- Au$_{4}$Pt$_{4}$Ti (space group Cm): SevenNet-0 (machine-learned potential) formation energy -0.29 eV per atom
- Co$_{4}$MnGe$_{6}$ (space group I$\bar{4}$2m): HSE06 hybrid DFT (remark: doubtful: it includes the strain energy of another functional's geometry) formation energy -0.02 eV per atom
- TlNaO$_{2}$ (space group I4$_{1}$/amd): DFT-LDA (remark: doubtful: it includes the strain energy of another functional's geometry) formation energy -1.36 eV per atom
- NiPd$_{2}$CoFe$_{3}$Mn (space group C2/m): HSE06 hybrid DFT (remark: doubtful: it includes the strain energy of another functional's geometry) formation energy -0.20 eV per atom
- RuCuAg$_{2}$Co$_{2}$ (space group C2/m): DFT (PBEsol) formation energy 0.43 eV per atom
- Zn$_{2}$Cd$_{3}$Se$_{2}$Te$_{3}$ (space group Imm2): r2SCAN meta-GGA formation energy -0.63 eV per atom
- Zn$_{2}$HgCdTe$_{4}$ (space group I$\bar{4}$): DFT (PBEsol) formation energy -0.33 eV per atom
- Bi3As5Se12 (space group Pm): r2SCAN meta-GGA formation energy -0.19 eV per atom